## CoK16Mo7O32 (space group Pm), element: Co, hole: whole
r2SCAN, with a whole hole results
Co K-edge energy at the first inflection point (full core hole): 7718.8 eV
Co K-edge first-peak energy with a full core hole: 7719.4 eV
X-ray absorption cross section at the first maximum of the cobalt K edge in the full-core-hole approximation: 0.0234 Mb
position of the most intense feature in the cobalt K-edge spectrum calculated with a full 1s hole: 7747.3 eV